Measurements on CuBr (F-43m) find a density of 5.26 g/cm³ (sphalerite, shock-synthesized, metastable contracted cell) and a = 5.69 Å (γ, cubic). According to DFT (PBE), gamma-CuBr has a crystal density of 5.029 g cm⁻³, an average nearest-neighbor distance of 2.487 Å, a cell parameter a of 5.743 Å and an average nearest-neighbor distance at the 4-coordinate Br site of 2.487 Å.